{"formula": "zircon-type HfSiO4", "case": "v_Si, ground-state structure at each charge state q", "xc": "DD-r²SCAN", "remark": "a doubtful state; not checked against measurements", "relaxation volume (charge state -4, electron reservoir at the VBM) [Å^3]": 6.4, "ΔV_rel (q = -4, E_F = E_C) [Å^3]": -9.1, "linear strain dependence of the formation energy under in-plane biaxial tension on (001), defect charge -4, Fermi level pinned at the valence band edge [meV/%]": -1, "strain derivative of the defect formation energy for uniaxial stress along [100] (tensile strain positive), charge state -4, E_F at the VBM, minimum over defect orientations [meV/%]": -9, "max. dE_f/dε over orientations (uniaxial stress ∥ [100], tensile ε > 0, q = -4, E_F = E_VBM) [meV/%]": 8}
{"formula": "gas-phase reaction Al(NEt2)3 → AlH(NEt2)2 + EtN=CHMe", "xc": "ωB97M(2)//PBE0-D3(BJ)", "remark": "not checked against measurements", "ΔH‡ (298 K), one step [kJ mol⁻¹]": 158.1}
{"formula": "wurtzite-type AlN with lanthanum substituted on 33.3% of the cation sites", "case": "film orientation (0001), 0% biaxial strain, Al32La16N48 simulation cell, one quasi-random structure", "xc": "r²SCAN", "remark": "not checked against measurements", "lattice parameter a [Å]": 3.386, "cell length c [Å]": 5.410}
{"formula": "bare MgO(100)", "case": "reaction Mg(HCOO)* + HCOOH(g) → Mg(HCOO)2* + H* (on O) at a top Mg atom (originally bonded to 5 O), 1.41 nm² cell", "xc": "HSE06-D3(BJ)//r²SCAN+rVV10", "remark": "not checked against measurements; a state may be metastable", "energy of reaction for ligand uptake [eV]": -0.84}